Simulation summary

LAK ΔSCF on r²SCAN geometries predicts that the nearest metal to an H on metal at an O vacancy holding one H (charge +1) in amorphous In-Ga-Zn oxide (In:Ga:Zn = 4:2:3) (remark: not checked against measurements; a learned potential made the glass; without the cell's charged background, about 0.2 eV higher per unit of positive charge; some sites include a lasting rearrangement of the glass) has a mean shift in Ga 2p core-electron binding energy (ΔCEBE) across 7 sites where the atom is gallium, measured from that element's average in the defect-free film of 0.31 eV, a Ga 2p binding energy minus its mean value in the defect-free film (minimum over 7 Ga sites) of 0.18 eV, a Ga 2p core-level shift (CLS) from the mean Ga 2p BE of the defect-free film, maximum across the 7 sites that are Ga of 0.55 eV, a mean shift in Zn 2p core-electron binding energy (ΔCEBE) across 4 sites where the atom is zinc, measured from that element's average in the defect-free film of 0.39 eV, a Zn 2p binding energy minus its mean value in the defect-free film (minimum over 4 Zn sites) of 0.28 eV and a Zn 2p core-level shift (CLS) from the mean Zn 2p BE of the defect-free film, maximum across the 4 sites that are Zn of 0.51 eV.
TASK predicts that a near-interface N DB (backed by 2 Si) in the SiO₂/Si₃N₄ stack (4.4 Å into the a-Si₃N₄ from interface 1) (remark: one site in one model; the glass itself may hold the carrier; the same calculation in HSE06 missed its lab check) has a defect level (0/-1) above E_V of a-Si₃N₄ of 0.67 eV.
r²SCAN predicts that Cu at the Σ5 (001) twist grain boundary in fcc Rh (one solute atom per 0.72 nm²) (remark: only its sign was checked against measurements) has a ΔW_sep per solute atom (Rice-Wang), solute at the most stable site of either fracture surface, negative for embrittlement of -0.30 eV and a change in the Griffith work of interfacial separation due to the solute (most stable site on either fracture surface) of -0.07 J m-2.
ωB97M-V without VV10//ωB97X-D3(BJ) gives gaseous Mo(NtBu)2(NMe2) (name: bis(tert-butylimido)(dimethylamido)molybdenum) a permanent dipole moment (PDM) of 0.95 D.
CCSD(T)//ωB97X-D3(BJ) gives bond scission in a free V(SH)₃ molecule to form V(SH)₂ and SH (remark: not checked against measurements; some of this molecule's thresholds have a large triples correction) a bond dissociation energy (BDE) at 0 K of 2.97 eV.
r²SCAN-D4//PBE0-D3(BJ) gives the gas-phase reaction GeH3F → GeH2 + HF (remark: not checked against measurements) an enthalpy of activation, ΔH‡, at T = 298 K for one step of 238.5 kJ mol⁻¹.
rev-vdW-DF2 gives subsurface interstitial C under the Co/Si-terminated CoSi(100) surface (1.3 C atoms/nm², most stable site 2.15 to 4.3 Å deep) (remark: this method missed its lab check on pure metals; the clean slab may be magnetic) an energy of absorption of carbon with respect to gaseous CH₄ minus 2 H₂ (negative when exothermic) of 4.66 eV.
rev-vdW-DF2//r²SCAN+rVV10 gives the reaction O-SiMe3* + NH3 → O-H* + SiMe3(NH2) (inhibitor's displacement; following O-H* + SiMe3(NMe2) → O-SiMe3* + HNMe2; the grafted Si is bonded to one O of the surface) on α-phase Al₂O₃(0001) surface after hydroxylation, with an areal density of bridging OH of 15.3 nm⁻² (1.37 nm² surface cell) (remark: not checked against measurements) a ΔE‡ (from the adsorbed state) of 2.08 eV, an energy of the transition state above the separated reactants of 1.61 eV and an E_b,rev referenced to the adsorbed products of 1.81 eV.
LAK on r²SCAN geometries gives a Zn atom (neighbours O at 2.01, 2.03, 2.12 and 2.25 Å; H at 1.71 Å; nearest metal Zn at 2.88 Å; 1.71 Å from the defect) at an O vacancy holding two H (charge 0; as two H on metals; the missing O was bonded to 2 In and 2 Zn; nearest metals In at 2.1 Å, Zn at 2.2 Å, Zn at 2.3 Å, In at 2.3 Å and Zn at 3.3 Å) in amorphous ternary oxide containing indium and zinc in a mole ratio of 2 to 1 (remark: such values missed their lab check; a learned potential made the glass) a ⁶⁷Zn quadrupolar coupling constant C_Q of -20.9 MHz and a quadrupolar asymmetry of 0.26.
r²SCAN+rVV10 predicts that layered hexagonal (held flat) GaN with Zn on 4.17% of the cation sites and Ti on 4.17% of the cation sites (stress-free, one quasi-random Ga44Zn2Ti2N48 cell) has an ECN of N of 3.5 and an average first-shell bond length of N of 1.942 Å.
r²SCAN+rVV10 predicts that Pca2₁ HfO₂ with 9.38% Ca on cation sites, compensated by vacancies on 4.69% of O sites (fully relaxed Hf₂₉Ca₃O₆₁ supercell, one special quasi-random structure) (remark: the polar phase is strongly distorted; a more distorted form of the stress-free polar phase is lower) has a cell volume divided by the number of cation sites of 33.51 Å^3 and an average anion off-centering along the polar direction, relative to the fluorite sites of 0.185 Å.
r²SCAN + Landauer transport gives Sn at the Σ3 (110) twist grain boundary in bcc Mo (substituting for Mo, 2.37 solute atoms per nm²) (remark: this method missed its lab check on pure metals' clean boundaries; may not be converged) an impurity-induced excess boundary resistance (resistance × area) of 0.263 fΩ m², an area-specific resistance of 1.02 fΩ m², a mean probability of electron backscattering at the interface of 54.2 % and a ballistic Landauer conductance per unit area of 0.5297 ×10¹⁵ S/m².
rev-vdW-DF2//r²SCAN+rVV10 gives the reaction Ru(cymene)(chd) → Ru(cymene)* + chd (Ru(cymene)(chd) = (1,3-cyclohexadiene)(p-cymene)ruthenium) on H-capped silicon (100)-(2×1) surface, one H on each atom of the dimers (1.18 nm² supercell) (remark: r2SCAN+rVV10 missed its lab check on barriers; a lower path may exist; crowded by its periodic images) a barrier height measured from the adsorbed state of 1.42 eV and a saddle-point energy relative to the isolated reactants of 0.68 eV.
r²SCAN gives a Zn atom (bonded to 3 O; to 4 O without the defect; 2.53 Å from the defect) at an O vacancy holding two H (charge +2; as one H on metal and a hydroxyl; the missing O was bonded to 3 Zn; nearest metals Zn at 1.8 Å, Zn at 2.2 Å, Zn at 2.5 Å, Zn at 3.2 Å and In at 3.7 Å) in amorphous InGaZnO₄ cooled from the melt at 270 K/ps (remark: not checked against measurements; a learned potential made the glass; without the cell's charged background, about 0.2 eV higher per unit of positive charge; with the core hole its sign may differ) an initial-state zinc 1s core-electron binding energy minus its mean value in the film without defects of 0.86 eV and a change in the atom's initial-state Zn 1s binding energy on introducing the defect of 0.97 eV.
r²SCAN gives S-for-Si substitution at the (131) twin boundary of C54-TiSi₂ (coverage of 1.37 solute atoms per nm², with c the longest axis and a the shortest) (remark: not checked against measurements) a segregation energy from the same sort of site in bulk TiSi₂ (negative if bound) at the most stable site of -0.26 eV.
r²SCAN ΔSCF on HSE06 geometries predicts that a Si atom (bonded to 4 O at 1.58 to 1.67 Å; 1.5 Å from the defect's centre; 0.4 Å into the amorphous SiO2 from the interface) at an O vacancy (charge +2; 0.3 Å into the orthorhombic Hf0.5Zr0.5O2 from the interface) in a stack of orthorhombic Hf₀.₅Zr₀.₅O₂(100) film on an amorphous SiO₂ substrate (remark: atoms' shifts narrowly missed their lab check; one small model of the interface; the alloy is an ordered stand-in; includes a wider rearrangement of the stack; atoms move off their sites; the defect has rebonded away from its first site; the frozen core made Si's shifts 12% too large in test molecules) has a Si 2p core-electron binding energy shift (ΔCEBE), zeroed at the interior average of the amorphous SiO₂ film without the defect of 0.01 eV.